{"compound": "rutile TiO2 with 1 Al for Ti and 1 Ta for Ti in 8 formula units", "system": "lowest arrangement found, (101) film clamped to the lattice of MoO2, space group P1, the ideal rutile cell's axes", "method": "LDA", "remark": "not checked against measurements; for one orientation of the dopants", "cell length a [Å]": 4.587, "unit-cell dimension b [Å]": 4.814, "length of lattice vector c [Å]": 2.900, "cell volume per formula unit [Å^3]": 31.98, "maximum absolute deviation of the lattice angles α, β, γ from 90° [degrees]": 2.9}
{"compound": "strontium-doped ZrO2 in the polar Pca2_1 phase, Sr on 3.12% of cation sites with compensating V_O on 1.56% of O sites", "system": "(111) film, +2% biaxial strain, one Zr31SrO63 SQS", "method": "r2SCAN", "remark": "not checked against measurements", "a-axis lattice parameter [Å]": 5.343, "cell length b [Å]": 5.118, "unit-cell dimension along the c axis [Å]": 5.152}
{"compound": "wurtzite AlN with Mg on 8.33% of the cation sites and Si on 8.33% of the cation sites", "system": "(0001) film at +1% biaxial strain, one quasi-random Al40Mg4Si4N48 cell", "method": "r²SCAN+rVV10", "remark": "not checked against measurements", "a-axis lattice parameter [Å]": 3.140, "unit-cell dimension along the c axis [Å]": 4.952}
{"compound": "rutile TiO2 with 1 Al for Ti and 1 F for O in 8 formula units", "system": "lowest arrangement found, (101) film clamped to the lattice of MoO2, space group P1, the ideal rutile cell's axes", "method": "LDA", "remark": "not checked against measurements; for one orientation of the dopants", "cell length a [Å]": 4.592, "unit-cell dimension b [Å]": 4.814, "length of lattice vector c [Å]": 2.878, "cell volume per formula unit [Å^3]": 31.76, "maximum absolute deviation of the lattice angles α, β, γ from 90° [degrees]": 3.0}